zincblende gallium arsenide [#216], complex formed by S replacing As and a Ga vacancy, charge 0, spin 1, about Cs symmetry, nucleus: As with 3 Ga at 2.44 to 2.47 Å, 3.61 Å from the atom with the most spin; HSE (remark: the ground state is unsure); ⁷⁵As NQCC 54.7 MHz; asymmetry parameter η 0.49; spin density integrated over the atom's Voronoi cell 0.293 electrons; integrated s spin density inside the atomic PAW sphere 0.025 electrons; atomic p spin population ρ_p (PAW sphere) 0.144 electrons; d contribution to the site's PAW-sphere spin magnetisation 0.001 electrons